HISS run on Ni3AgSn2Bi(010) slab (Cm), 4.2 Å thick finished: work function = 4.61 eV
HSE run on VRh (P4/mmm), (101) surface, 8.7 Å film finished: work function = 4.73 eV
r²SCAN run on EuAuAs(11-20) slab (P6_3/mmc), 8.8 Å thick finished: work function = 3.45 eV
LDA run on CrRh3(111) slab (Pm-3m), 8.6 Å thick finished: work function = 5.27 eV